Ta solute at the Mo(110)∥BLG coincidence-lattice interface (lowest-energy site, 1.12 nm² per solute atom, 16:22 surface-cell supercell match, 6.2° in-plane twist, strain of -0.1% and -2.6% applied to graphene) was studied in r2SCAN+rVV10 (remark: an idealized interface, with no sites tried inside the graphene), where its r_min(Ta–C) measured from the solute equals 2.46 Å, its r_min(Ta–Mo) measured from the solute equals 2.76 Å, its q_Bader of the Ta solute equals 0.75 e, its Hirshfeld spin moment of the Ta solute equals 0.00 μB and its atomic volume of the Ta solute (Voronoi) equals 15.8 Å³.